## Si, Bi-N pair (Bi_{Si}–Nᵢ), charge 0, Cs symmetry, local vibrational mode: the 3rd highest of 3, mostly of atoms other than the defect's N
HSE06 at r²SCAN's lattice results
harmonic wavenumber (64-site cell, one k-point): 596 cm-1

## amorphous SiO2 with 4.1 OH per nm², band of the bend of OH bonded to Si (mixed with the Si-O stretch of OH bonded to Si; motion of the slab's own bonds; the lower in wavenumber of 2 such; one mode per cell) at the reacting site before the step O-H* + SiH2I2 → O-SiH2I* + HI, 1.5 nm² cell
r²SCAN+rVV10 results
remark: such values missed their lab check in r2SCAN+rVV10; one small patch, and a learned potential made the glass; less sure, as it couples to atoms that were held
harmonic wavenumber: 830 cm-1